First-principles data

r²SCAN gives N_i[0] in V6WN7 in R-3 (28-atom cell, from the pure elements) a formation energy of 4.02 eV.
PET-OMat-S (machine-learned potential) gives Co_Si[0] (8-fold site) in Co3SeSi2S in R3m (28-atom cell, from the pure elements) a formation energy of 0.95 eV.
PET-MAD-S 1.6 (machine-learned potential) gives H_i[0] in chalcopyrite MgSiAs2 in I-42d (32-atom cell, from the pure elements) a formation energy of 1.06 eV.
PBE gives Vac_C[0] in Ge3Si2C in P3m1 (24-atom cell, from the pure elements) a formation energy of -1.71 eV.
PBEsol gives N_i[0] in TaScC2 in R-3m (28-atom cell, from the pure elements) a formation energy of 2.85 eV.
LDA gives a neutral Si-on-Ge antisite in W2GeSi3 in P2/m (24-atom cell, from the pure elements) (remark: doubtful: it includes the strain energy of another functional's geometry) a formation energy of -0.56 eV.
PET-OMat-S (machine-learned potential) predicts that Vac_Nb[0] (next to 2 C and 4 N) in Nb4CN3 in Fmm2 (24-atom cell, from the pure elements) has a formation energy of 4.59 eV.
PBEsol predicts that H_i[0] in half-Heusler CoZrSb (24-atom cell, from the pure elements) has a formation energy of 0.97 eV.
r²SCAN predicts that Vac_N[0] (next to 3 Ti and 3 W) in WTaTiN3 in P3m1 (24-atom cell, from the pure elements) has a formation energy of 3.98 eV.
PBEsol predicts that N_i[0] in hexagonal WC in P-6m2 (under -1.5% of biaxial strain in the (0001) plane, 36-atom cell, from the pure elements) has a formation energy of 4.29 eV.
PBE+D3 predicts that Te_S[0] (site 1 of 2) in Ga4TeSeS2 in P3m1 (32-atom cell, from the pure elements) (remark: doubtful: it includes the strain energy of another functional's geometry) has a formation energy of 0.81 eV.
PBE gives Vac_Se[0] in a sheet of ordered InSe0.5S0.5 (36-atom cell, from the pure elements) a formation energy of 2.01 eV.
PET-OMat-S (machine-learned potential) gives Mg_i[0] in Zn2Mg2S3Se in P3m1 (32-atom cell, from the pure elements) a formation energy of 0.99 eV.
revPBE predicts that Vac_Si[0] (site 6 of 14) in ordered Sn0.125Si0.875 in Pm (32-atom cell, Sn-rich) (remark: doubtful: it includes the strain energy of another functional's geometry) has a formation energy of 1.78 eV.
PBE predicts that Vac_Se[0] (site 1 of 4) in ordered CdSe0.8Te0.2 in Cm (30-atom cell, from the pure elements) has a formation energy of 2.70 eV.
MACE-MPA-0 (machine-learned potential) gives a neutral Ga vacancy in In2GaAlP4 in Pmm2 (32-atom cell, from the pure elements) a formation energy of 3.02 eV.
PET-MAD-S 1.6 (machine-learned potential) gives H_i[0] in CuMgO2 in I41/amd (32-atom cell, from the pure elements) a formation energy of 0.18 eV.
MACE-MPA-0+D3(BJ) (machine-learned potential) gives Vac_O[0] (site 1 of 8) in ordered Hf0.75Zr0.25O2 in P1 (36-atom cell, from the pure elements) a formation energy of 5.68 eV.
rev-vdW-DF2 gives Vac_Ti[0] in MoTiS2Te2 in P3m1 (24-atom cell, from the pure elements) a formation energy of 3.36 eV.
PBEsol predicts that Vac_N[0] in TiN (32-atom cell, Ti-rich) has a formation energy of -1.00 eV.
PBEsol+D3 gives Vac_Te[0] (next to 1 Cd, 2 Mg and 1 Zn) in ZnCd2Mg2Te5 in Cm (30-atom cell, from the pure elements) (remark: doubtful: it includes the strain energy of another functional's geometry) a formation energy of 3.14 eV.
PBE gives Al_Si[0] in Al3Pd4Si in R3 (32-atom cell, from the pure elements) a formation energy of -1.05 eV.
optB86b-vdW predicts that Vac_Al[0] (site 2 of 3) in Al3ScO6 in R3 (40-atom cell, from the pure elements) (remark: doubtful: it includes the strain energy of another functional's geometry) has a formation energy of 11.80 eV.
LDA gives Vac_S[0] (site 4 of 5) in ZrHf3S5Se3 in Pm (36-atom cell, from the pure elements) (remark: doubtful: it includes the strain energy of another functional's geometry) a formation energy of 3.77 eV.
PBEsol gives a neutral In vacancy (site 1 of 2) in bixbyite In2O3 in Ia-3 (40-atom cell, In-rich) (remark: doubtful) a formation energy of 9.17 eV.
LDA gives Vac_Te[0] (site 1 of 6) in HgCd5Te6 in P3m1 (36-atom cell, from the pure elements) (remark: doubtful) a formation energy of 1.68 eV.
SevenNet-0 (machine-learned potential) gives a neutral Ni vacancy (site 2 of 8) in Ni8GeSi3 in Pm (24-atom cell, from the pure elements) a formation energy of 0.89 eV.
MACE-MPA-0 (machine-learned potential) gives Vac_Mg[0] in chalcopyrite MgSiN2 (32-atom cell, from the pure elements) a formation energy of 5.32 eV.
PBE+D3(BJ) gives Vac_S[0] in ordered GaSe0.75S0.25 in P3m1 (32-atom cell, from the pure elements) a formation energy of 3.35 eV.
PBE gives a neutral Mn-on-Ga antisite (site 1 of 2) in MnGa2S4 in I-4 (35-atom cell, from the pure elements) a formation energy of 1.15 eV.
PET-OMat-S (machine-learned potential) gives a neutral N-on-Al antisite (site 2 of 2) in ScAl2N3 in P3m1 (24-atom cell, from the pure elements) a formation energy of 8.56 eV.
PET-OMat-S (machine-learned potential) predicts that Vac_Mn[0] in FeSi-type MnSi (32-atom cell, Mn-rich) has a formation energy of 1.86 eV.